Computed values

YIr2GaB [Cmcm]; DFT-r2SCAN; average imaginary part of the interband relative permittivity (800–2500 nm): 27
Ba2Ni2Cu [Immm]; DFT-r2SCAN; average imaginary part of the interband relative permittivity (800–2500 nm): 27
Ti2Ir3In2 [R-3m]; DFT-r2SCAN; average imaginary part of the interband relative permittivity (800–2500 nm): 20
CaFe4As3 [Pnma]; DFT-r2SCAN; average imaginary part of the interband relative permittivity (800–2500 nm): 30
Mg3PtBi [P21/m]; DFT-r2SCAN; average imaginary part of the interband relative permittivity (800–2500 nm): 18
Mg2Ru2As [P4/mbm]; DFT-r2SCAN; average imaginary part of the interband relative permittivity (800–2500 nm): 16
ScZr2Pt9 [P4/mmm]; DFT-r2SCAN; average imaginary part of the interband relative permittivity (800–2500 nm): 16
RhPtSn2 [Pmc21]; DFT-r2SCAN; average imaginary part of the interband relative permittivity (800–2500 nm): 31
IrPd2Pt [P4mm]; DFT-r2SCAN; average imaginary part of the interband relative permittivity (800–2500 nm): 82
Ru5GeSi4 [P4/mmm]; DFT-r2SCAN; average imaginary part of the interband relative permittivity (800–2500 nm): 14
Hf2FeIr [P4/mmm]; DFT-r2SCAN; average imaginary part of the interband relative permittivity (800–2500 nm): 27
HfCuGe [Pnma]; DFT-r2SCAN; average imaginary part of the interband relative permittivity (800–2500 nm): 27